Relaxed structures from a DFT study of interstitial H near the interface of SiO2 on Si0.75Ge0.25(110) strained to Si

They can include metastable forms and reference structures, such as a clean host or a free molecule. Learned potentials proposed many of the starting structures, and made any amorphous part.

A periodic cell (Ge24H7O73Si128, charge -1), relaxed in r2SCAN:
232
Lattice="10.8886 0 0 0 11.5491 0 -0.1192 0.8476 31.2664" pbc="T T T"
Si 1.518 4.112 0.511
Si 1.5 0.329 0.597
Si 7.947 2.162 0.602
Si 7.984 6.078 0.592
Si 1.471 7.908 0.643
Si 2.908 2.212 0.735
Si 2.874 6.049 0.66
Si 2.737 9.889 0.683
Si 6.643 0.218 0.828
Si 6.697 4.137 0.808
Si 6.73 8.035 0.817
Si 8.088 9.938 0.792
Si 9.509 2.206 2.427
Si 0.036 4.124 2.426
Si 9.51 6.027 2.431
Si 0.021 0.309 2.486
Ge 0.028 7.955 2.557
Si 9.555 9.93 2.603
Si 4.045 6.052 2.689
Si 4.006 9.909 2.668
Si 5.361 0.256 2.758
Si 4.053 2.188 2.754
Ge 5.419 4.125 2.784
Ge 5.413 7.998 2.768
Si 8.179 2.197 4.441
Si 1.257 0.274 4.521
Si 1.3 4.162 4.465
Si 8.218 6.045 4.466
Si 6.799 0.295 4.595
Ge 2.633 2.204 4.621
Si 6.872 4.131 4.634
Si 2.686 6.048 4.582
Si 1.317 7.946 4.591
Si 6.841 7.948 4.646
Ge 2.665 9.904 4.612
Ge 8.2 9.909 4.582
Si 9.514 6.089 6.441
Si -0.017 0.247 6.487
Si 5.479 0.261 6.544
Ge 9.484 2.172 6.457
Si 5.491 4.147 6.536
Ge -0.001 4.153 6.473
Si 4.098 6.043 6.485
Si -0.007 7.981 6.528
Si 5.454 7.972 6.548
Si 4.102 9.901 6.54
Ge 4.096 2.211 6.568
Si 9.53 9.892 6.558
Ge 1.364 0.268 8.45
Si 8.149 2.191 8.449
Ge 8.15 6.062 8.407
Si 6.812 0.267 8.478
Si 2.722 2.222 8.508
Si 1.354 4.109 8.461
Si 6.797 4.104 8.476
Ge 2.737 6.052 8.457
Si 1.356 7.998 8.455
Si 6.771 8.006 8.502
Si 2.759 9.876 8.479
Si 8.169 9.899 8.478
Si 4.036 2.203 10.441
Si 9.515 2.188 10.375
Si 0.016 4.088 10.398
Ge 5.441 4.126 10.444
Si 4.098 6.084 10.414
Ge 9.57 6.066 10.386
Si 0.049 8.022 10.416
Si 4.057 9.865 10.448
Si 9.536 9.898 10.395
Si -0.009 11.819 10.421
Ge 5.431 11.815 10.44
Si 5.449 7.987 10.453
Si 8.157 2.192 12.303
Si 1.353 4.108 12.342
Ge 2.713 6.071 12.345
Si 1.375 11.803 12.341
Si 2.712 2.188 12.373
Si 6.809 4.096 12.401
Ge 8.158 6.058 12.371
Si 1.331 8.019 12.397
Si 6.761 7.989 12.409
Si 2.741 9.896 12.402
Ge 8.183 9.893 12.368
Si 6.801 11.834 12.406
Ge 9.558 2.223 14.224
Si 4.095 2.178 14.283
Si 5.465 4.082 14.331
Si 0.018 4.174 14.275
Ge 4.113 6.058 14.347
Si 9.568 6.099 14.28
Si 9.531 9.826 14.335
Ge 0.023 11.765 14.316
Si 5.458 11.819 14.35
Si 0.069 7.974 14.385
Si 5.449 8.025 14.371
Si 4.061 9.915 14.383
Si 1.437 4.144 16.149
Si 2.714 2.183 16.168
Si 2.685 6.108 16.244
Ge 8.149 6.085 16.195
Si 8.153 9.886 16.236
Ge 8.257 2.208 16.25
Si 6.795 4.11 16.272
Si 2.675 9.819 16.316
Si 1.398 11.797 16.271
Si 6.838 11.83 16.28
Si 6.729 8.023 16.361
Ge 1.132 7.958 16.567
Si 4.033 2.186 18.085
Si 0.181 4.214 18.102
Si 9.711 2.268 18.174
Si 5.417 4.054 18.201
Si 9.444 5.901 18.173
Si 4.045 5.98 18.158
Si 9.366 10.028 18.234
Si 0.054 11.763 18.21
Si 5.414 11.854 18.163
Si 5.28 7.952 18.308
Si 4.035 9.995 18.264
O 8.377 5.212 19.238
Si 9.753 7.95 19.218
H 3.146 2.166 19.288
O 8.613 2.522 19.394
O 8.329 10.646 19.362
O 1.068 4.352 19.503
O 3.148 5.984 19.547
O 6.269 3.795 19.613
O 0.94 11.58 19.592
O 3.291 10.407 19.701
O 6.096 11.892 19.676
O 6.014 7.694 19.784
Si 7.855 3.858 19.918
H 8.476 7.915 20.006
Si 1.968 5.337 20.423
Si 7.247 11.067 20.448
Si 1.913 10.669 20.511
O 1.366 9.196 20.831
Si 0.345 7.954 21.004
O 1.118 6.524 21.1
O 6.676 9.764 21.238
Si 6.087 8.258 21.282
O 8.198 3.958 21.483
O 7.928 12.035 21.545
O 2.568 4.464 21.635
O 2.014 11.448 21.928
O 4.62 8.312 21.995
O 6.934 7.256 22.265
H 10.583 8.16 22.312
O 3.147 2.086 22.618
O 4.981 3.995 22.629
Si 3.389 3.678 22.741
Si 8.702 4.548 22.88
O 9.125 6.123 22.87
Si 7.657 0.855 23.082
Si 2.104 0.968 23.133
O 6.532 1.988 23.221
O 9.977 3.722 23.41
Si 8.085 7.252 23.415
O 0.712 1.681 23.575
Si 4.454 8.36 23.6
O 8.427 8.837 23.641
Si 6.08 3.448 23.693
O 9.03 1.286 23.789
O 7.397 4.372 23.84
O 7.051 11.13 23.829
O 3.212 9.29 24.007
Si 10.23 2.296 24.142
O 4.115 6.878 24.197
O 2.926 4.069 24.26
O 5.83 8.909 24.268
Si 7.253 9.669 24.425
O 2.656 11.783 24.475
H 0.402 9.172 24.66
O 0.773 10.038 24.837
O 7.841 6.812 24.981
Si 2.368 10.271 24.978
O 5.342 3.396 25.141
Si 3.852 3.852 25.579
Si 3.574 6.743 25.722
O 10.174 2.555 25.754
O 1.974 7.035 25.79
O 7.615 9.861 25.993
O 10.274 7.175 26.098
Si 8.805 6.474 26.238
O 9.092 4.886 26.311
O 3.901 5.285 26.337
O 3.226 2.708 26.515
O 2.84 10.055 26.521
H 6.748 12.231 26.455
O 4.346 7.877 26.564
Si 9.489 3.443 26.922
Si 0.794 7.053 26.892
Si 6.791 10.867 26.981
O 5.304 10.302 27.152
Si 4.062 9.305 27.271
O 8.15 2.798 27.585
O 8.111 7.037 27.582
O 1.368 1.309 27.785
O 0.907 5.744 27.81
Si 2.641 2.283 27.944
O 1.004 8.291 27.896
O 10.484 3.595 28.195
O 7.47 10.863 28.45
O 9.859 12.024 28.526
O 2.175 3.626 28.729
O 9.678 9.421 28.703
O 3.743 1.484 28.825
Si 0.803 4.481 28.793
O 3.864 8.915 28.834
Si 7.464 3.352 28.948
O 7.372 4.95 28.881
Si 0.53 12.123 28.95
O 5.945 2.824 29.032
Si 7.418 6.55 28.951
O 5.915 7.153 29.048
Si 0.352 9.18 29.056
O 1.105 10.615 29.117
Si 8.932 10.809 29.084
Si 4.773 8.005 29.826
Si 4.815 2.062 29.889
O 8.319 6.979 30.244
O 8.318 2.918 30.27
O 0.56 4.918 30.333
O 0.649 1.332 30.378
O 0.474 8.518 30.522
O 3.789 6.998 30.629
O 8.88 10.915 30.689
O 5.532 0.904 30.759
O 5.535 9.011 30.834
H 3.558 10.75 30.805
O 4.02 3.057 30.886
H 5.604 5.033 30.957

A periodic cell (Ge24H7O73Si128, charge -1), relaxed in r2SCAN:
232
Lattice="10.8886 0 0 0 11.5491 0 -0.1192 0.8476 31.2664" pbc="T T T"
Si 1.517 4.127 0.531
Si 1.492 0.34 0.617
Si 7.936 2.169 0.622
Si 7.972 6.086 0.622
Si 2.87 6.063 0.679
Si 1.463 7.919 0.663
Si 2.728 9.899 0.7
Si 6.634 0.223 0.842
Si 2.901 2.222 0.753
Si 6.686 4.144 0.829
Si 6.722 8.046 0.84
Si 8.082 9.947 0.811
Si 9.501 2.212 2.442
Si 0.028 4.13 2.441
Si 0.012 0.315 2.503
Si 9.503 6.032 2.453
Ge 0.019 7.961 2.575
Si 9.548 9.936 2.62
Si 4.04 6.06 2.706
Si 3.997 9.915 2.685
Si 5.351 0.261 2.771
Si 4.045 2.194 2.772
Ge 5.409 4.13 2.803
Ge 5.406 8.006 2.788
Si 1.248 0.277 4.535
Si 8.171 2.2 4.455
Si 1.292 4.165 4.478
Si 8.211 6.048 4.484
Si 6.791 0.298 4.604
Ge 2.623 2.206 4.637
Si 6.865 4.134 4.649
Si 2.677 6.051 4.594
Si 1.309 7.949 4.607
Ge 2.654 9.907 4.627
Ge 8.192 9.912 4.595
Si 6.835 7.952 4.663
Si -0.025 0.247 6.501
Si 5.468 0.26 6.548
Ge 9.477 2.171 6.469
Si 5.482 4.146 6.546
Ge -0.009 4.152 6.485
Si 4.091 6.043 6.494
Si 9.506 6.089 6.457
Si -0.016 7.981 6.544
Ge 4.087 2.211 6.581
Si 5.445 7.971 6.561
Si 4.093 9.9 6.552
Si 9.523 9.893 6.568
Ge 8.139 6.06 8.419
Ge 1.359 0.265 8.461
Si 6.801 0.263 8.477
Si 2.715 2.219 8.522
Si 8.137 2.187 8.457
Si 1.347 4.105 8.47
Si 6.788 4.101 8.483
Ge 2.731 6.047 8.464
Si 1.351 7.992 8.468
Si 6.761 8.002 8.513
Si 2.752 9.871 8.492
Si 8.158 9.895 8.481
Si 9.504 2.179 10.381
Si 0.001 4.079 10.399
Ge 5.435 4.12 10.45
Si 4.091 6.078 10.42
Ge 9.557 6.056 10.398
Si 0.034 8.012 10.422
Si 9.527 9.892 10.391
Si -0.019 11.811 10.425
Ge 5.422 11.809 10.435
Si 4.029 2.198 10.455
Si 5.447 7.979 10.468
Si 4.051 9.855 10.46
Si 8.156 2.179 12.314
Si 1.332 4.089 12.342
Ge 2.69 6.05 12.341
Si 1.363 11.796 12.344
Si 2.697 2.177 12.383
Si 6.806 4.081 12.402
Ge 8.156 6.043 12.391
Si 1.324 8.007 12.398
Si 6.762 7.982 12.425
Si 2.725 9.888 12.409
Ge 8.186 9.885 12.364
Si 6.799 11.82 12.386
Si 4.076 2.147 14.293
Ge 9.54 2.199 14.25
Si 0.025 4.137 14.292
Si 5.444 4.051 14.314
Ge 4.122 6.043 14.312
Si 9.552 6.056 14.32
Si -0.002 7.975 14.349
Si 9.51 9.863 14.345
Ge 0.046 11.768 14.333
Si 5.444 11.805 14.306
Si 5.447 8.009 14.385
Si 4.056 9.901 14.378
Si 1.484 4.066 16.143
Si 2.785 2.12 16.244
Si 6.769 4.072 16.244
Si 2.752 6.007 16.246
Ge 8.098 6.045 16.216
Si 8.14 9.878 16.237
Si 6.799 11.784 16.222
Ge 8.223 2.169 16.274
Ge 1.347 7.953 16.354
Si 6.717 8.021 16.371
Si 2.728 9.917 16.36
Si 1.334 11.815 16.35
Si 0.2 4.124 18.053
Si 9.563 5.893 18.06
Si 4.144 2.143 18.182
Si 9.707 2.231 18.181
Si 5.464 4.079 18.207
Si 4.06 5.968 18.188
Si 10.687 7.942 18.204
Si 10.766 11.635 18.243
Si 5.498 11.764 18.182
Si 9.184 9.747 18.332
Si 5.308 7.933 18.351
Si 4.025 9.961 18.366
H 8.051 8.735 18.674
H 3.228 2.131 19.364
O 8.68 2.7 19.402
O 8.653 5.451 19.377
O 1.062 4.289 19.474
O 3.117 5.95 19.541
O 6.493 11.703 19.491
O 6.422 4.056 19.56
O 0.866 11.514 19.576
O 6.03 7.643 19.827
O 3.168 10.268 19.758
O 8.879 10.552 19.805
Si 7.996 4.073 19.925
Si 1.914 5.312 20.4
Si 0.307 7.902 20.476
Si 7.51 10.983 20.519
Si 1.784 10.62 20.552
O 1.013 6.517 20.986
O 1.132 9.206 20.994
H 9.866 7.955 21.123
Si 6.151 8.239 21.312
O 6.784 9.723 21.255
O 8.232 4.086 21.508
O 7.911 12.088 21.622
O 2.503 4.51 21.667
O 1.962 11.453 21.931
O 4.687 8.327 22.029
O 7.003 7.242 22.294
O 3.074 2.111 22.605
O 4.934 4.004 22.634
Si 3.336 3.699 22.752
Si 8.713 4.601 22.937
O 9.194 6.157 23.001
Si 2.057 0.973 23.134
Si 7.617 0.881 23.152
O 6.503 2.024 23.271
O 9.947 3.715 23.461
Si 8.12 7.283 23.474
O 0.661 1.662 23.601
Si 4.49 8.371 23.629
Si 6.05 3.496 23.704
O 8.456 8.871 23.687
O 7.366 4.425 23.843
O 8.975 1.295 23.903
O 6.998 11.139 23.864
O 3.263 9.324 24.026
Si 10.199 2.294 24.196
O 4.115 6.894 24.218
O 2.89 4.078 24.278
O 5.868 8.886 24.319
Si 7.267 9.689 24.465
O 2.645 11.803 24.469
H 0.439 9.153 24.678
O 0.796 10.029 24.836
O 7.826 6.855 25.036
Si 2.386 10.289 24.983
O 5.319 3.455 25.156
Si 3.822 3.878 25.595
Si 3.558 6.768 25.738
O 10.189 2.575 25.805
O 1.961 7.075 25.797
O 7.638 9.904 26.028
O 10.268 7.197 26.132
O 9.083 4.906 26.337
Si 8.8 6.496 26.277
O 3.856 5.307 26.36
O 3.217 2.723 26.533
O 2.848 10.086 26.533
H 6.738 12.263 26.499
O 4.333 7.892 26.589
Si 0.793 7.077 26.912
Si 9.486 3.467 26.956
Si 6.792 10.895 27.012
O 5.312 10.31 27.168
Si 4.06 9.326 27.287
O 8.145 2.817 27.61
O 8.117 7.054 27.627
O 1.357 1.326 27.806
O 0.919 5.761 27.822
O 1.007 8.309 27.922
Si 2.633 2.298 27.961
O 10.473 3.629 28.234
O 7.461 10.884 28.487
O 9.851 12.041 28.55
O 9.673 9.437 28.723
O 3.734 1.495 28.841
O 2.17 3.639 28.751
Si 0.805 4.505 28.813
O 7.358 4.964 28.912
O 3.862 8.941 28.853
Si 7.455 3.365 28.971
Si 7.411 6.563 28.985
Si 0.523 12.14 28.971
O 5.937 2.833 29.052
O 5.909 7.17 29.074
Si 0.347 9.197 29.078
O 1.099 10.633 29.142
Si 8.928 10.824 29.109
Si 4.765 8.025 29.845
Si 4.807 2.07 29.905
O 8.309 2.927 30.292
O 8.312 6.988 30.278
O 0.64 1.349 30.399
O 0.565 4.949 30.351
O 0.466 8.533 30.544
O 3.778 7.016 30.643
O 8.883 10.924 30.715
O 5.523 0.91 30.774
H 3.549 10.758 30.823
O 4.013 3.064 30.906
O 5.525 9.025 30.86
H 5.592 5.045 30.979

A periodic cell (Ge24H7O73Si128, charge +1), relaxed in r2SCAN:
232
Lattice="10.8886 0 0 0 11.5491 0 -0.1192 0.8476 31.2664" pbc="T T T"
Si 1.524 4.111 0.542
Si 1.503 0.328 0.622
Si 7.94 2.16 0.633
Si 7.973 6.077 0.639
Si 1.469 7.905 0.646
Si 2.876 6.05 0.675
Si 2.732 9.885 0.701
Si 6.641 0.212 0.845
Si 2.907 2.209 0.766
Si 6.689 4.134 0.835
Si 6.725 8.038 0.846
Si 8.087 9.936 0.806
Si 0.026 4.118 2.449
Si 0.01 0.302 2.506
Si 9.502 2.2 2.454
Si 9.503 6.021 2.467
Ge 0.019 7.949 2.565
Si 9.548 9.923 2.622
Si 4.038 6.049 2.709
Si 3.993 9.903 2.691
Si 5.352 0.245 2.774
Si 4.05 2.18 2.783
Ge 5.407 4.12 2.807
Ge 5.401 7.996 2.792
Si 1.241 0.264 4.542
Si 8.162 2.187 4.46
Si 1.289 4.152 4.483
Si 8.202 6.036 4.492
Si 6.786 0.283 4.61
Ge 2.615 2.192 4.64
Si 2.669 6.04 4.594
Si 1.301 7.936 4.603
Ge 2.644 9.895 4.63
Ge 8.186 9.898 4.598
Si 6.859 4.121 4.655
Si 6.829 7.94 4.668
Si 10.849 0.234 6.507
Ge 9.466 2.158 6.475
Ge -0.022 4.138 6.487
Si 5.467 4.132 6.549
Si 4.08 6.03 6.495
Si 9.497 6.075 6.463
Si 10.861 7.968 6.542
Si 5.454 0.246 6.552
Ge 4.074 2.196 6.586
Si 5.431 7.96 6.562
Si 4.079 9.887 6.556
Si 9.511 9.879 6.576
Ge 8.118 6.045 8.418
Si 6.785 0.249 8.482
Ge 1.342 0.251 8.47
Si 2.698 2.204 8.527
Si 8.119 2.172 8.461
Si 1.331 4.09 8.472
Si 6.77 4.085 8.487
Ge 2.712 6.033 8.46
Si 1.334 7.979 8.469
Si 6.744 7.989 8.516
Si 2.733 9.858 8.493
Si 8.14 9.882 8.492
Si 9.481 2.166 10.387
Si -0.022 4.063 10.399
Ge 9.536 6.04 10.393
Si 4.069 6.063 10.417
Si 0.009 7.998 10.421
Si 9.506 9.878 10.409
Ge 5.399 11.794 10.437
Si 10.845 11.8 10.436
Si 4.006 2.181 10.463
Ge 5.41 4.104 10.453
Si 5.422 7.966 10.467
Si 4.028 9.843 10.462
Si 8.123 2.167 12.316
Si 1.303 4.072 12.343
Ge 2.656 6.033 12.329
Si 2.672 2.164 12.395
Si 6.774 4.069 12.41
Ge 8.128 6.028 12.382
Si 1.298 7.995 12.395
Si 6.735 7.965 12.423
Si 2.695 9.877 12.41
Ge 8.154 9.873 12.383
Si 1.335 11.784 12.36
Si 6.771 11.808 12.393
Si 4.058 2.133 14.301
Ge 9.506 2.2 14.258
Si 5.417 4.043 14.33
Si -0.005 4.13 14.293
Ge 4.075 6.021 14.299
Si 9.515 6.042 14.314
Si -0.035 7.956 14.343
Ge -0.011 11.76 14.346
Si 5.421 11.789 14.317
Si 5.392 7.984 14.363
Si 9.475 9.834 14.376
Si 4.026 9.892 14.372
Si 1.446 4.062 16.147
Si 2.721 6 16.242
Ge 8.067 6.043 16.212
Si 8.049 9.853 16.238
Si 2.791 2.152 16.28
Ge 8.145 2.163 16.251
Si 6.71 4.085 16.289
Ge 1.327 7.951 16.33
Si 1.37 11.795 16.318
Si 6.733 11.776 16.27
Si 6.627 7.981 16.364
Si 2.746 9.884 16.388
Si 0.195 4.163 18.069
Si 9.524 5.918 18.06
Si 4.115 2.158 18.245
Si 9.557 2.364 18.184
Si 3.98 5.975 18.201
Si 5.464 11.779 18.245
Si 0.135 0.55 18.312
Si 5.413 4.115 18.264
Si 10.769 7.912 18.254
Si 8.914 9.328 18.333
Si 5.251 7.909 18.391
Si 4.008 9.957 18.412
H 7.93 8.35 18.859
H 3.171 2.126 19.406
O 8.582 2.798 19.415
O 8.612 5.537 19.383
O 8.864 10.573 19.445
O 1.005 4.277 19.51
O 2.998 5.998 19.521
O 6.486 11.749 19.536
O 6.362 4.166 19.619
O 0.755 11.449 19.632
O 5.992 7.593 19.846
O 3.091 10.28 19.761
Si 7.934 4.187 19.978
Si 1.873 5.302 20.439
Si 7.602 10.98 20.416
Si 0.277 7.877 20.555
Si 1.761 10.591 20.629
O 0.953 6.483 21.053
H 9.809 7.96 21.131
O 1.094 9.191 21.052
O 6.976 9.652 21.098
Si 6.207 8.237 21.312
O 8.248 4.175 21.528
O 8.147 12.005 21.525
O 2.533 4.492 21.646
O 1.928 11.476 21.946
O 4.764 8.456 22.026
O 7.031 7.249 22.312
O 3.11 2.095 22.559
O 4.973 3.985 22.58
Si 3.38 3.68 22.732
Si 7.727 0.866 23.036
O 6.636 2.043 23.046
Si 8.729 4.628 22.987
O 9.215 6.18 23.045
Si 2.085 0.998 23.161
O 9.959 3.715 23.458
Si 8.137 7.305 23.52
O 0.708 1.711 23.614
Si 6.096 3.442 23.633
Si 4.53 8.429 23.635
O 8.48 8.893 23.688
O 7.024 11.145 23.705
O 9.04 1.268 23.857
O 7.372 4.414 23.863
O 3.289 9.369 24.006
Si 10.225 2.302 24.207
O 2.935 4.053 24.25
O 4.146 6.935 24.168
O 5.905 8.93 24.336
Si 7.299 9.75 24.441
O 2.688 11.823 24.474
O 0.827 10.09 24.815
H 0.396 9.243 24.947
Si 2.417 10.309 24.997
O 5.337 3.291 25.06
O 7.843 6.877 25.071
Si 3.886 3.827 25.556
Si 3.619 6.747 25.702
O 10.178 2.565 25.808
O 2.015 7.013 25.802
O 7.684 10.047 25.976
O 10.312 7.181 26.12
O 9.098 4.902 26.333
O 3.999 5.279 26.266
Si 8.837 6.497 26.3
H 6.66 0.774 26.525
O 3.247 2.725 26.525
O 2.887 10.069 26.531
O 4.376 7.876 26.56
Si 0.837 7.057 26.912
Si 9.493 3.465 26.969
Si 6.796 10.951 27.013
O 5.356 10.275 27.158
Si 4.101 9.298 27.282
O 8.155 2.816 27.622
O 8.17 7.059 27.653
O 1.384 1.33 27.797
O 0.938 5.766 27.851
O 1.032 8.323 27.883
Si 2.659 2.301 27.957
O 10.495 3.624 28.231
O 7.488 10.92 28.472
O 9.878 12.051 28.556
O 2.195 3.643 28.744
O 9.698 9.449 28.702
O 3.761 1.498 28.833
Si 0.824 4.496 28.825
O 3.886 8.908 28.84
O 7.401 4.964 28.924
Si 7.473 3.365 28.989
Si 7.445 6.562 29.003
Si 0.552 12.142 28.967
O 5.95 2.85 29.073
O 5.938 7.157 29.08
Si 0.372 9.199 29.054
O 1.127 10.633 29.129
Si 8.951 10.832 29.103
Si 4.784 8.003 29.847
Si 4.82 2.071 29.912
O 8.325 2.918 30.308
O 8.333 6.99 30.303
O 0.672 1.347 30.397
O 0.574 4.922 30.364
O 0.491 8.522 30.515
O 3.792 6.997 30.646
O 8.892 10.907 30.712
O 5.533 0.906 30.776
H 3.565 10.749 30.834
O 4.016 3.052 30.918
O 5.53 9.011 30.865
H 5.594 5.034 30.985

A periodic cell (Ge24H7O73Si128, net moment 1 μB), relaxed in r2SCAN:
232
Lattice="10.8886 0 0 0 11.5491 0 -0.1192 0.8476 31.2664" pbc="T T T"
Si 1.519 4.112 0.532
Si 1.498 0.328 0.612
Si 7.943 2.163 0.619
Si 7.98 6.078 0.613
Si 2.873 6.049 0.678
Si 1.471 7.908 0.657
Si 2.735 9.889 0.696
Si 6.642 0.217 0.844
Si 2.906 2.211 0.752
Si 6.694 4.137 0.824
Si 6.729 8.036 0.836
Si 8.086 9.938 0.809
Si 9.507 2.207 2.442
Si 0.033 4.124 2.444
Si 9.509 6.028 2.449
Si 0.018 0.309 2.501
Ge 0.026 7.956 2.57
Si 9.554 9.931 2.619
Si 4.044 6.053 2.706
Si 4.003 9.91 2.681
Si 5.358 0.256 2.773
Si 4.052 2.188 2.771
Ge 5.415 4.126 2.799
Ge 5.41 7.999 2.785
Si 1.255 0.275 4.533
Si 8.175 2.198 4.453
Si 1.299 4.163 4.479
Si 8.215 6.047 4.479
Si 6.797 0.296 4.607
Ge 2.628 2.204 4.634
Si 6.87 4.133 4.647
Si 2.683 6.05 4.595
Si 1.315 7.948 4.602
Ge 2.66 9.906 4.624
Ge 8.196 9.91 4.595
Si 6.84 7.95 4.661
Si -0.023 0.25 6.497
Ge 9.482 2.174 6.467
Si 5.488 4.148 6.546
Ge -0.005 4.154 6.484
Si 4.097 6.046 6.495
Si 9.511 6.091 6.452
Si -0.012 7.984 6.536
Si 4.099 9.903 6.55
Si 5.474 0.263 6.553
Ge 4.093 2.213 6.577
Si 5.451 7.975 6.561
Si 9.527 9.895 6.57
Ge 8.144 6.065 8.414
Ge 1.362 0.272 8.456
Si 6.809 0.271 8.484
Si 2.719 2.224 8.516
Si 8.146 2.194 8.457
Si 1.351 4.11 8.469
Si 6.794 4.106 8.484
Ge 2.733 6.053 8.463
Si 1.356 8.001 8.457
Si 6.768 8.009 8.514
Si 2.756 9.879 8.487
Si 8.163 9.902 8.488
Si 4.031 2.205 10.447
Si 9.512 2.191 10.382
Si 0.012 4.09 10.403
Si 4.096 6.087 10.418
Ge 9.566 6.066 10.389
Si 0.04 8.024 10.409
Si 9.532 9.904 10.402
Si -0.011 11.823 10.425
Ge 5.427 11.82 10.444
Ge 5.437 4.126 10.451
Si 5.445 7.99 10.466
Si 4.056 9.869 10.454
Si 8.157 2.195 12.311
Si 1.347 4.105 12.346
Ge 2.705 6.066 12.347
Si 1.371 11.81 12.344
Si 2.711 2.191 12.381
Si 6.806 4.098 12.404
Ge 8.152 6.059 12.372
Si 1.341 8.024 12.376
Si 6.758 7.992 12.422
Si 2.738 9.906 12.409
Ge 8.174 9.9 12.372
Si 6.797 11.841 12.406
Ge 9.546 2.225 14.238
Si 4.093 2.18 14.289
Si 5.473 4.073 14.341
Si 0.02 4.166 14.281
Ge 4.133 6.058 14.325
Si 9.541 6.069 14.295
Si -0.008 7.977 14.311
Ge 0.026 11.777 14.319
Si 5.457 8.03 14.395
Si 4.078 9.924 14.374
Si 9.505 9.862 14.351
Si 5.468 11.835 14.355
Si 2.743 2.179 16.192
Si 1.425 4.107 16.162
Ge 8.132 6.08 16.215
Ge 8.257 2.214 16.271
Si 6.782 4.107 16.296
Si 2.756 6.005 16.268
Ge 1.382 7.958 16.252
Si 8.137 9.9 16.259
Si 1.382 11.83 16.283
Si 6.829 11.843 16.294
Si 6.726 8.027 16.392
Si 2.741 9.918 16.353
Si 4.039 2.187 18.13
Si 0.192 4.196 18.121
Si 9.708 2.27 18.197
Si 5.427 4.053 18.243
Si 9.461 5.881 18.163
Si 4.061 5.98 18.219
Si 9.382 10.045 18.234
Si 0.061 11.781 18.232
Si 5.436 11.865 18.196
Si 5.289 7.954 18.348
Si 4.06 10.005 18.331
Si 9.787 7.947 19.187
H 3.136 2.163 19.319
O 8.419 5.224 19.265
O 8.621 2.531 19.417
O 8.384 10.617 19.412
O 1.067 4.35 19.522
O 6.296 3.819 19.64
O 3.119 6.005 19.57
O 0.955 11.585 19.601
O 3.302 10.42 19.75
O 6.157 11.897 19.684
O 6.024 7.691 19.815
H 8.442 7.897 19.835
Si 7.882 3.876 19.952
Si 1.951 5.34 20.458
Si 1.908 10.671 20.543
Si 7.288 11.062 20.48
O 1.353 9.189 20.809
Si 0.326 7.959 21.026
O 1.084 6.522 21.119
O 6.688 9.763 21.248
Si 6.092 8.26 21.319
O 8.229 3.974 21.509
O 7.963 12.029 21.575
O 2.564 4.472 21.659
O 4.625 8.318 22.021
O 1.988 11.439 21.959
O 6.952 7.26 22.283
H 10.552 8.192 22.319
O 3.13 2.083 22.614
O 4.974 3.989 22.639
Si 3.383 3.673 22.763
Si 8.71 4.559 22.919
O 9.135 6.133 22.904
Si 7.665 0.858 23.109
Si 2.095 0.97 23.159
O 6.544 1.998 23.212
O 9.978 3.727 23.45
Si 8.091 7.26 23.45
O 0.707 1.685 23.6
Si 4.453 8.365 23.63
Si 6.078 3.449 23.704
O 8.428 8.847 23.667
O 9.029 1.291 23.829
O 7.042 11.135 23.842
O 7.388 4.384 23.853
O 3.213 9.3 24.029
Si 10.23 2.3 24.181
O 4.113 6.88 24.215
O 2.923 4.055 24.281
O 5.835 8.909 24.287
Si 7.252 9.679 24.452
O 2.66 11.787 24.492
O 0.772 10.065 24.845
H 0.365 9.197 24.856
O 7.842 6.817 25.011
Si 2.368 10.277 25.005
O 5.34 3.382 25.149
Si 3.854 3.844 25.6
Si 3.576 6.741 25.744
O 10.182 2.556 25.79
O 1.976 7.03 25.814
O 7.616 9.877 26.016
O 10.279 7.179 26.119
O 9.097 4.888 26.331
O 3.91 5.28 26.349
Si 8.81 6.476 26.266
O 3.229 2.705 26.538
O 2.838 10.052 26.544
H 6.738 12.24 26.486
O 4.348 7.876 26.582
Si 0.797 7.049 26.918
Si 9.488 3.446 26.952
Si 6.786 10.876 27.008
O 5.302 10.301 27.171
Si 4.062 9.303 27.293
O 8.145 2.802 27.604
O 8.118 7.039 27.609
O 1.364 1.31 27.803
O 0.904 5.743 27.838
O 1.005 8.295 27.912
Si 2.639 2.282 27.966
O 10.478 3.597 28.228
O 7.465 10.864 28.477
O 9.855 12.025 28.546
O 9.676 9.422 28.72
O 3.738 1.481 28.849
O 2.173 3.625 28.751
Si 0.801 4.479 28.82
O 7.371 4.952 28.903
O 3.862 8.912 28.854
Si 7.46 3.353 28.968
Si 7.42 6.551 28.975
Si 0.526 12.124 28.968
O 5.94 2.825 29.051
O 5.918 7.156 29.069
Si 0.35 9.181 29.074
O 1.102 10.617 29.139
Si 8.93 10.809 29.104
Si 4.773 8.004 29.846
Si 4.813 2.061 29.908
O 8.314 2.917 30.289
O 8.32 6.98 30.268
O 0.645 1.335 30.396
O 0.559 4.918 30.359
O 0.473 8.516 30.539
O 3.791 6.994 30.649
O 8.883 10.912 30.711
O 5.531 0.904 30.778
H 3.56 10.75 30.822
O 4.02 3.057 30.908
O 5.53 9.011 30.858
H 5.598 5.034 30.975
